Compound & System & Theory & Shortest Mn–O_lig distance [Å] & Longest bond length from Mn to the ligand's O [Å] & Shortest Mn–O(aqua) bond length [Å] & Longest Mn–water bond distance [Å] \\
\hline
aqueous [Mn(HO2)2(H2O)4] & octahedral, sextet, ligand bound by 2 O, protonated at O ×2; ligand, in any protonation state: peroxide & B3LYP-D4/C-PCM with no outer waters & 2.086 & 2.092 & 2.280 & 2.326 \\